Crystal; Case; Method; Remark; Net number of unpaired spins (0.5 Å apart)
neutral Cu atom interacting with a neutral Rh atom in vacuum; lowest-energy spin-unrestricted solution found; scalar-relativistic r2SCAN; spin-contaminated, so the true ground state's may differ; 0.00